First-principles data

Calculations on RbNaCdF$_6$ in P312 (strained +1.5% in shear between [11$\bar{2}$0] and [0001]) with GGA-PBEsol yield a softest optical mode frequency at q = 0 (negative if unstable) of 43.26 cm^-1. With r2SCAN+D3(BJ), we obtain for Ca$_3$SnF$_2$ in Cmcm (under biaxial strain of +1.6% in the (001) plane) a softest optical mode frequency at q = 0 (negative if unstable) of 55.23 cm^-1, an average ε$_∞$ of 9.047 and a n$_{avg}$ (long-wavelength limit, mean over directions) of 3.008. With PET-OMat-S (machine-learned potential), we obtain for MoWAl in Cmcm a softest optical mode frequency at q = 0 (negative if unstable) of -55.76 cm^-1. Calculations on Ga3BAsSb2P in Pm with PET-OMAD-S (machine-learned potential) yield a softest optical mode frequency at q = 0 (negative if unstable) of 49.56 cm^-1. With GGA-PBEsol, we obtain for TaRu2Al3 in P4mm a softest optical mode frequency at q = 0 (negative if unstable) of 116.1 cm^-1, an ab-plane electron-phonon resistivity at 300 K of 37.26 μΩ cm, a ρ$_c$ (phonon-limited, 300 K) of 93.53 μΩ cm, an EPC constant λ of 0.375 and an average distance an electron travels between collisions at 300 K of 5.278 nm. With GGA-PBEsol, we obtain for Ba$_2$CoAuN in P4/mmm (under 3 GPa pressure) a softest optical mode frequency at q = 0 (negative if unstable) of 24.57 cm^-1. With GGA-PBEsol, we obtain for Pb2MgCrO6 in I4/m a softest optical mode frequency at q = 0 (negative if unstable) of -78.59 cm^-1. Calculations on pyrite-type PtSb2 in Pa-3 (-0.75% biaxial strain in the (001) plane) with SevenNet-0 (machine-learned potential) yield a softest optical mode frequency at q = 0 (negative if unstable) of 41.97 cm^-1.